formula  space group  system  functional  remark  interstitial cadmium binding energy [eV]
Sc4C3  I-43d  Cd_i  r²SCAN  with the framework broken  -6.64